Calculated properties

Formula & System & Functional & Nitrogen–silicon bond distance in the defect center [angstrom] & Total spin magnetic moment [Bohr magnetons] \\
\hline
theta-Al$_2$O$_3$ & Si substituting for Al paired with N substituting for O, Cs-symmetric center with net charge 0 at a 4-coordinated oxygen position & DFT (r2SCAN) & 1.674 & 0 \\